Calculated properties

At the level of a mean-field microkinetic model on optB88-vdW//rev-vdW-DF2 (worse than guessing on published processes), thermal ALD of Pt on Pt(111) from Pt(CH3)3Cp, then O3, then H2 (doses: 10 Pa for 2 s then 100 Pa for 10 s then 100 Pa for 10 s, with 5 s purges) (remark: this model missed its lab check; the precursor already loosens a ligand as it lands; the model has no sink for the precursor's carbon, so any that stays limits growth; self-limited growth) shows a net number of Pt atoms deposited per unit area per cycle at 200 °C of 3.0 atoms/nm², a net number of Pt atoms deposited per unit area per cycle at 300 °C of 3.8 atoms/nm² and a net number of Pt atoms deposited per unit area per cycle at 400 °C of 2.1 atoms/nm².